Simulation summary

* amorphous InGaZnO4, O atom (bonded to 1 In, 1 Ga and 1 Zn; 3.19 Å from the defect) at an O vacancy holding one H (charge -1; as H on metal; the missing O was bonded to 2 In and 2 Zn; nearest metals In at 2.0 Å, Zn at 2.0 Å, In at 2.5 Å, Zn at 2.8 Å and Ga at 3.6 Å): r²SCAN (remark: not checked against measurements; a learned potential made the glass; it may ionize in a larger cell; metals trap two of the electrons, and in HSE06 such forms are almost never as stable as charge +1; without the cell's charged background, about 0.2 eV higher per unit of positive charge; with the core hole its sign may differ) initial-state oxygen 1s core-electron binding energy minus its mean value in the film without defects -0.51 eV, change in the atom's initial-state O 1s binding energy on introducing the defect 0.22 eV